Compound	Space group	System	Method	Remark	Formation energy at the VBM for charge state +2 [eV]	Formation energy at the VBM for charge state +1 [eV]	Formation energy at the VBM for charge state 0 [eV]
normal spinel Mg2TiO4	Fd-3m	interstitial Mg, in the growth that favours it most	r2SCAN with HSE06 band edges	further charges may be stable	-4.61	-1.31	4.69